Relaxed structures from a DFT study of these cases:
- Nb in place of one Co atom 0.2 Å below the Al/Co-terminated CoAl(110) surface
- Nb in place of one Co atom 2.1 Å below the Al/Co-terminated CoAl(110) surface
- Nb in place of one Co atom 4.1 Å below the Al/Co-terminated CoAl(110) surface

They can include metastable forms, forms that only their symmetry keeps from distorting, and reference structures, such as a clean host or a free molecule. Many lattices were held, and may come from another functional. Learned potentials proposed many of the starting structures, and made any amorphous part.

A slab (36 Al, 35 Co and 1 Nb atoms), relaxed in rev-vdW-DF2 with the first 24 atoms held:
72
Lattice="8.509 0 0 -2.8363 8.0223 0 0 0 23.5" pbc="T T F"
Al 0 0 5.5
Co 6.145 0.669 5.5
Al 3.782 1.337 5.5
Co 1.418 2.006 5.5
Al -0.945 2.674 5.5
Co 5.2 3.343 5.5
Al 2.836 4.011 5.5
Co 0.473 4.68 5.5
Al -1.891 5.348 5.5
Co 4.255 6.017 5.5
Al 1.891 6.685 5.5
Co -0.473 7.354 5.5
Co 4.255 0 7.506
Al 1.891 0.669 7.506
Co -0.473 1.337 7.506
Al 5.673 2.006 7.506
Co 3.309 2.674 7.506
Al 0.945 3.343 7.506
Co -1.418 4.011 7.506
Al 4.727 4.68 7.506
Co 2.364 5.348 7.506
Al 0 6.017 7.506
Co -2.364 6.685 7.506
Al 3.782 7.354 7.506
Al 0 0 9.501
Co 6.144 0.669 9.514
Al 3.781 1.339 9.502
Co 1.419 2.007 9.515
Al -0.944 2.672 9.503
Co 5.2 3.343 9.515
Al 2.836 4.011 9.504
Co 0.473 4.679 9.515
Al -1.892 5.35 9.503
Co 4.254 6.015 9.514
Al 1.892 6.683 9.502
Co -0.472 7.353 9.514
Co 4.255 0 11.496
Al 1.888 0.668 11.525
Co -0.467 1.333 11.507
Al 5.672 2.011 11.531
Co 3.308 2.677 11.51
Al 0.946 3.348 11.537
Co -1.418 4.011 11.493
Al 4.727 4.675 11.536
Co 2.365 5.346 11.509
Al 0.001 6.011 11.531
Co 6.141 6.69 11.507
Al 3.785 7.354 11.525
Co 6.165 0.666 13.51
Al 3.79 1.333 13.493
Co 1.423 1.997 13.524
Al -0.941 2.673 13.484
Al 2.837 4.012 13.532
Al 6.614 5.35 13.484
Co 4.25 6.026 13.524
Al 1.884 6.69 13.494
Co -0.492 7.356 13.51
Al 0 0 13.566
Co 5.232 3.354 13.556
Co 0.441 4.668 13.558
Co 4.255 0.001 15.397
Co 3.364 2.61 15.426
Co 2.31 5.413 15.427
Co -0.498 1.483 15.455
Co 6.172 6.539 15.454
Al 1.856 0.648 15.666
Al 5.603 1.851 15.709
Al 1.156 3.313 15.698
Al 4.518 4.709 15.697
Al 0.072 6.173 15.71
Al 3.818 7.374 15.666
Nb -1.417 4.012 15.814

A slab (36 Al, 35 Co and 1 Nb atoms), relaxed in rev-vdW-DF2 with the first 24 atoms held:
72
Lattice="8.509 0 0 -2.8363 8.0223 0 0 0 23.5" pbc="T T F"
Al 0 0 5.5
Co 6.145 0.669 5.5
Al 3.782 1.337 5.5
Co 1.418 2.006 5.5
Al -0.945 2.674 5.5
Co 5.2 3.343 5.5
Al 2.836 4.011 5.5
Co 0.473 4.68 5.5
Al -1.891 5.348 5.5
Co 4.255 6.017 5.5
Al 1.891 6.685 5.5
Co -0.473 7.354 5.5
Co 4.255 0 7.506
Al 1.891 0.669 7.506
Co -0.473 1.337 7.506
Al 5.673 2.006 7.506
Co 3.309 2.674 7.506
Al 0.945 3.343 7.506
Co -1.418 4.011 7.506
Al 4.727 4.68 7.506
Co 2.364 5.348 7.506
Al 0 6.017 7.506
Co -2.364 6.685 7.506
Al 3.782 7.354 7.506
Co 6.145 0.668 9.52
Al 3.786 1.338 9.493
Co 1.418 2.006 9.506
Al 7.56 2.673 9.493
Co 5.201 3.343 9.52
Al 2.837 4.015 9.508
Co 0.471 4.679 9.508
Al 6.616 5.351 9.509
Co 4.255 6.017 9.524
Al 1.894 6.683 9.509
Co -0.471 7.355 9.508
Al 5.672 8.018 9.508
Co 4.245 0.015 11.498
Al 1.893 0.671 11.506
Co 8.028 1.352 11.492
Co 3.318 2.66 11.492
Al 0.944 3.34 11.506
Co -1.408 3.997 11.498
Al 4.73 4.682 11.54
Co 2.367 5.35 11.531
Al 0.001 6.017 11.509
Co 6.142 6.684 11.531
Al 3.78 7.352 11.54
Al 5.673 2.006 11.553
Al 0.056 0.119 13.492
Co 6.151 0.623 13.533
Al 3.797 1.346 13.546
Co 1.419 2.006 13.498
Al 7.55 2.666 13.546
Co 5.196 3.388 13.533
Al 2.781 3.893 13.492
Co 0.51 4.659 13.52
Al -1.749 5.301 13.501
Al 1.75 6.733 13.501
Co -0.509 7.375 13.52
Nb 4.255 6.017 14.008
Co 2.476 5.379 15.444
Co 6.034 6.654 15.444
Co 8.026 1.307 15.475
Co 3.32 2.705 15.475
Co -1.41 4.019 15.481
Co 1.412 8.015 15.481
Al 1.903 0.701 15.65
Al 0.935 3.31 15.65
Al 0.001 6.017 15.625
Al 5.673 2.006 15.671
Al 4.813 4.495 16.177
Al 3.697 7.539 16.177

A slab (36 Al, 35 Co and 1 Nb atoms), relaxed in rev-vdW-DF2 with the first 24 atoms held:
72
Lattice="8.509 0 0 -2.8363 8.0223 0 0 0 23.5" pbc="T T F"
Al 0 0 5.5
Co 6.145 0.669 5.5
Al 3.782 1.337 5.5
Co 1.418 2.006 5.5
Al -0.945 2.674 5.5
Co 5.2 3.343 5.5
Al 2.836 4.011 5.5
Co 0.473 4.68 5.5
Al -1.891 5.348 5.5
Co 4.255 6.017 5.5
Al 1.891 6.685 5.5
Co -0.473 7.354 5.5
Co 4.255 0 7.506
Al 1.891 0.669 7.506
Co -0.473 1.337 7.506
Al 5.673 2.006 7.506
Co 3.309 2.674 7.506
Al 0.945 3.343 7.506
Co -1.418 4.011 7.506
Al 4.727 4.68 7.506
Co 2.364 5.348 7.506
Al 0 6.017 7.506
Co -2.364 6.685 7.506
Al 3.782 7.354 7.506
Al 0 0 9.503
Co 6.133 0.664 9.541
Al 3.765 1.378 9.46
Co 1.402 2.02 9.516
Al 7.559 2.672 9.507
Co 5.199 3.363 9.515
Al 2.837 4.011 9.541
Co 0.475 4.659 9.514
Al -1.885 5.35 9.507
Co 4.271 6.003 9.517
Al 1.908 6.645 9.461
Co -0.46 7.359 9.54
Al 1.751 0.722 11.535
Co 8.005 1.354 11.544
Al 5.725 2.13 11.536
Co -1.417 4.012 11.541
Al -0.05 5.893 11.535
Co -2.33 6.669 11.544
Al 3.922 7.3 11.536
Co 3.315 2.645 11.561
Al 0.957 3.346 11.564
Al 4.718 4.676 11.565
Co 2.36 5.377 11.561
Nb 4.254 0.001 11.701
Co 6.09 0.646 13.482
Co -0.412 7.378 13.48
Al 0.002 0.001 13.591
Co 1.396 2.016 13.572
Al 7.552 2.665 13.595
Co 5.206 3.367 13.573
Al 2.838 4.012 13.614
Co 0.471 4.657 13.573
Al -1.875 5.358 13.595
Co 4.282 6.007 13.573
Al 3.74 1.462 13.798
Al 1.937 6.563 13.796
Co 8.037 1.324 15.507
Co -1.416 4.012 15.503
Co -2.358 6.7 15.507
Co 4.258 0 15.58
Co 3.284 2.751 15.629
Co 2.394 5.274 15.628
Al 1.894 0.668 15.742
Al 5.683 2.008 15.744
Al -0.006 6.016 15.744
Al 3.786 7.356 15.741
Al 0.911 3.33 15.752
Al 4.767 4.694 15.751
